{"compound": "tetragonal VCo₄Ga₅", "space_group": "P4/mmm", "method": "r2SCAN meta-GGA", "average volume per atom [Å³ per atom]": 12.2}